HSE06 run on Hf2TiNbSi8 (C222, #21), Sc dopant on a Hf site, 1 in 8 finished: substitution energy = 0.4 eV